DFT results

Task: estimate the PBEsol result for a neutral Au vacancy in AuCu5 (Cmmm) (36-atom cell, Au-rich).
Answer: formation energy E_f 1.63 eV

Q: What does r2SCAN give for a (0001) slab of Ta5W2 (R-3m, #166) (6.5-Å-thick slab)?
A: The vacuum work function is 3.68 eV.

Q: What does MS-PBEl give for a neutral O interstitial in MgRh2Al (Fm-3m, #225) (32-site supercell)?
A: The electronic density of states near the Fermi level (within about 0.4 eV) is 0.277 states/eV per atom.

Task: estimate the r2SCAN+D3(BJ) result for Al substituting for Cd in Cd2SnBr6 (C2/m) (1 in 8).
Answer: lattice parameter a 17.28 angstrom, unit-cell parameter b 4.087 angstrom, lattice parameter c 8.057 angstrom, mean dopant–neighbour distance over the 6 closest atoms 2.527 angstrom and relative change in volume per atom 0.401 %

Task: estimate the vdW-DF-cx result for a Bi-for-Si substitution in Li4Ca2MgSi2N6 (C2/m, #12) (1 out of 4).
Answer: total spin moment m_s of the cell 1 μB and largest local magnetic moment (spin contribution) 0.242 μB

Q: What does PBEsol give for a neutral In interstitial in In7Sn2 (P-31m, #162) (27-site supercell)?
A: The electronic density of states near the Fermi level (within about 0.4 eV) is 0.476 states/eV per atom.

Task: estimate the r2SCAN result for a (110) slab of Ba2ZnIn (Fm-3m, #225) (14.5-Å-thick slab).
Answer: electronic density of states near the Fermi level (within about 0.2 eV) 0.879 states/eV per atom

Q: What does rev-vdW-DF2 give for PtAg2Cu4 (R3m, #160)?
A: The calculated band gap E_g is 0.00 eV.

Task: estimate the PBEsol result for a (100) film of CaAgCuSi2 (approximately 8 Å thick, with Cd on the outermost Ag sites).
Answer: mean nearest-neighbour (NN) spacing 2.522 angstrom, thickness t measured between outermost atomic centres 6.832 angstrom and nearest-neighbour separation between a substitutional atom and the host film 2.571 angstrom

Task: estimate the BEEF-vdW result for a (10-10) slab of RuZn2Si (P6_3/mmc, #194) (6.9-Å-thick slab) (remark: doubtful).
Answer: electronic density of states near the Fermi level (within about 0.2 eV) 0.465 states/eV per atom

Q: What does BLYP give for ScAl2Te4 (Imma)?
A: The electronic density of states near the Fermi level (within about 0.4 eV) is 0.407 states/eV per atom.

Q: What does LDA give for a (101) slab of silver cadmium iodide (I-42m, #121) (5.7-Å-thick slab)?
A: The calculated min. direct gap is 2.485 eV.